DFT results

## NaPb₂CeTe₄ (space group P2/m)
r2SCAN+rVV10 results
electron mass (along b): 3.4 m_e
electron mass (at 6° from [101]): 6.9 m_e
electron mass (at 7° from [10−1]): 14 m_e

## Fr₂AuAs (space group Cmcm)
r2SCAN+rVV10 results
electron mass (along b): 0.29 m_e
electron mass (along a): 0.45 m_e
electron mass (along c): 0.47 m_e

## Bi₃ScS₆ (space group R3̄)
r2SCAN+rVV10 results
electron mass (in the ab plane): 0.54 m_e
electron mass (along c): 0.64 m_e

## Ac₃CoO₆ (space group Cmc2₁)
r2SCAN+U results
electron mass (along b): 14 m_e
electron mass (along a): 16 m_e
electron mass (along c): 24 m_e

## AgMoCl₄ (space group C2/c)
r2SCAN+U+rVV10 results
electron mass (at 9° from a): 2.5 m_e
electron mass (at 9° from the normal to the ab plane): 4.5 m_e
electron mass (along b): 4.7 m_e

## bismuth scandium oxide (space group R3m)
r²SCAN results
electron mass (in the ab plane): 0.49 m_e
electron mass (along c): 0.59 m_e

## CsRbCdSn (space group P2₁/m)
r²SCAN results
electron mass (along b): 0.44 m_e
electron mass (at 8° from [10−1]): 0.62 m_e
electron mass (at 3° from [101]): 1.1 m_e

## Rb4H2BrCl (space group P2/m)
r2SCAN+rVV10 results
electron mass (normal to the ab plane): 0.43 m_e
electron mass (along a): 0.54 m_e
electron mass (along b): 0.54 m_e

## SrPtO3 (space group Cmcm)
r²SCAN results
electron mass (along a): 0.90 m_e
electron mass (along b): 1.4 m_e
electron mass (along c): 10 m_e

## Cs₂Ce₂Se₅ (space group Cmce)
r2SCAN+rVV10 results
electron mass (along c): 22 m_e
electron mass (along b): 22 m_e

## Rb₂UAs₂S₆ (space group C2/m)
r2SCAN+rVV10 results
electron mass (along b): 19 m_e
electron mass (along c): 25 m_e

## lanthanum trifluoride (space group Pnma)
r²SCAN results
electron mass (along a): 19 m_e

## Ca₄AsNTe (space group Cmcm)
r2SCAN+rVV10 results
electron mass (along a): 0.26 m_e
electron mass (along c): 0.27 m_e
electron mass (along b): 1.0 m_e

## zinc(II) nitrate (space group R3)
r2SCAN+rVV10 results
electron mass (in the ab plane): 0.84 m_e

## CsV2MoO8 (space group P-1)
r2SCAN+U results
electron mass (at 8° from a): 0.76 m_e
electron mass (at 8° from the normal to the ac plane): 3.9 m_e
electron mass (normal to the ab plane): 40 m_e

## Li₇UO₆ (space group R3)
r2SCAN+U results
electron mass (in the ab plane): 5.6 m_e
electron mass (along c): 2.7 m_e